First-principles data

Compound  Symmetry  Method  Remark  Magnetic moment [Bohr magnetons per atom]
Ru<sub>2</sub>Ge<sub>3</sub>  Pbcn  r2SCAN meta-GGA  -  0.00
Ti<sub>3</sub>SiN  P4/mmm  r2SCAN meta-GGA  -  0.05
HgIn4Te3  P2/c  r2SCAN+rVV10  -  0.00
Li<sub>5</sub>As<sub>4</sub>  C2/m  GGA-PBEsol  -  0.00
HfTeSe<sub>4</sub>  P2/m  optB86b-vdW  -  0.00
TiSn<sub>7</sub>O<sub>8</sub>(SO<sub>4</sub>)<sub>8</sub>  P-1  r2SCANh  -  0.00
CaCrSi<sub>2</sub>O<sub>6</sub>  C2/c  r2SCAN meta-GGA  -  0.00
CrFe<sub>2</sub>AlB<sub>4</sub>  Pmmm  r2SCAN meta-GGA  the magnetic order is undecided  0.00